{"formula": "Sc3PtCu2In3", "sg": "P-62m", "xc": "r²SCAN", "atomic volume [A^3/atom]": 19.0}
{"formula": "2H delafossite AuAlO₂", "xc": "r²SCAN shifted to the HSE06 gap", "static index of refraction (electronic only)": 2.66, "electronic dielectric constant": 7.07, "real refractive index (589 nm)": 3.00, "long-wavelength birefringence": 0.522, "589 nm birefringence": 0.878, "direct absorption edge (α = 1 μm⁻¹) [eV]": 2.64}